| Formula | Space group | System | Theory | Remark | Result |
|---|---|---|---|---|---|
| BaSrS2 | R-3m | electrons | r2SCAN + SOC | - | highest power factor over relaxation time (300 K) 11 ×10¹⁰ W/(m K² s); highest power factor over relaxation time (600 K) 29 ×10¹⁰ W/(m K² s); highest power factor over relaxation time (900 K) 53 ×10¹⁰ W/(m K² s) |
| orthorhombic SiAs2 | Pbam, No. 55 | positive charge carriers (holes) | HSE06 + SOC | - | highest power factor over relaxation time (with a coefficient of at least 100 microvolt per K, 300 K) 4.3 ×10¹⁰ W/(m K² s) |
| BaSn2F6 | C2/c, No. 15 | positive charge carriers (holes) | HSE06 + SOC | - | highest power factor over relaxation time (300 K) 10 ×10¹⁰ W/(m K² s); highest power factor over relaxation time (600 K) 14 ×10¹⁰ W/(m K² s); highest power factor over relaxation time (900 K) 17 ×10¹⁰ W/(m K² s) |
| SrBi2B4O10 | P-1, No. 2 | conduction electrons | r2SCAN + SOC | The electrons are so heavy that they may hop rather than move in bands, which the calculation assumes | highest power factor over relaxation time (300 K) 3.9 ×10¹⁰ W/(m K² s); highest power factor over relaxation time (600 K) 3.1 ×10¹⁰ W/(m K² s); highest power factor over relaxation time (900 K) 2.9 ×10¹⁰ W/(m K² s) |
| SrCrO4 | I41/a | holes | HSE06 + SOC | - | highest power factor over relaxation time (300 K) 16 ×10¹⁰ W/(m K² s); highest power factor over relaxation time (600 K) 25 ×10¹⁰ W/(m K² s); highest power factor over relaxation time (900 K) 28 ×10¹⁰ W/(m K² s) |
| ordered Ge0.25Si0.75 | P-4m2, No. 115 | conduction electrons | HSE06 + SOC | - | highest power factor over relaxation time (with a coefficient of at least 100 microvolt per K, 300 K) 6.3 ×10¹⁰ W/(m K² s); highest power factor over relaxation time (with a coefficient of at least 100 microvolt per K, 600 K) 28 ×10¹⁰ W/(m K² s) |
| Cs3(B12H12)Cl | R-3m, No. 166 | positive charge carriers (holes) | r2SCAN + SOC | - | highest power factor over relaxation time (300 K) 17 ×10¹⁰ W/(m K² s); highest power factor over relaxation time (600 K) 20 ×10¹⁰ W/(m K² s); highest power factor over relaxation time (900 K) 19 ×10¹⁰ W/(m K² s) |
| Cu2ZrTe3 | C2/m, No. 12 | conduction electrons | r2SCAN + SOC | The undoped crystal's own electrons and holes change the coefficient by 10 μV/K or more up to 10²⁰ per cm³ at 300 K, up to 10²⁰ at 600 K and up to 10²⁰ at 900 K, and the second set's often at heavier doping and lower temperature too. Those values hang on the overlap, and on giving electrons and holes the same relaxation time. r2SCAN can close a real gap. HSE06 gives these bands a gap of 0.19 eV | highest power factor over relaxation time (300 K) 6.7 ×10¹⁰ W/(m K² s); highest power factor over relaxation time (600 K) 12 ×10¹⁰ W/(m K² s); highest power factor over relaxation time (900 K) 16 ×10¹⁰ W/(m K² s) |